Calculations on Li4SiO4 (space group Cmcm) with r²SCAN yield a decomposition energy per O2 released of 10.73 eV per molecule and a first-step weight loss due to O2 release of 31.6 %.
Experiment gives AlPO4 (phase not stated) a density of 2.6 g/cm³ (298 K). Calculations on AlPO4 (aluminum orthophosphate) (space group Cmcm) with r2SCAN+rVV10 yield a ρ of 3.53 g/cm³, an energy above the lowest-energy combination of other phases of 26 meV per atom and an atomisation energy per atom of 5.98 eV/atom.
Calculations on CaMgMn2Ge2 (calcium magnesium manganese germanide) (space group P4mm) with r²SCAN yield a maximum local magnetic moment of 3.76 Bohr magnetons, a μ0M of 0.00 T, a magnitude of the spin polarization at the Fermi level of 0.0 % and an energy change from FM to the most stable non-FM ordering of -234.3 meV per magnetic atom.
With HSE, we obtain for the Sc-Mg-Rh-Pb compound ScMgRhPb (space group F-43m) a calculated minimum direct band gap of 0.78 eV.